{"formula": "ZrNi2Al5", "sg": "I4/mmm", "case": "(100) surface, 8.0 Å film", "xc": "GGA-PBEsol", "calculated bandgap energy [eV]": 0.0}
{"formula": "Hf₂Ba₃O₇", "sg": "I4/mmm, tetragonal", "case": "Sc atom occupying a Hf lattice site, substitution level 1/4", "xc": "r²SCAN", "remark": "doubtful", "total spin moment m_s of the cell [Bohr magnetons]": 1}
{"formula": "Ga₂InN₂As", "sg": "P3m1, trigonal", "xc": "GGA-PBEsol", "calculated bandgap energy [eV]": 0.0}
{"formula": "Mg8Bi", "sg": "I4/mmm", "xc": "MS-PBEl", "average DOS within approximately ±0.2 eV of the Fermi level [states/eV per atom]": 0.399}